DFT results

[r²SCAN] SrAg₂Te₂ in I4/mmm: calculated electronic band gap = 0.98 eV
[r²SCAN] Ti₆CrSb₂ in Amm2, P = 12 GPa: calculated electronic band gap = 0.00 eV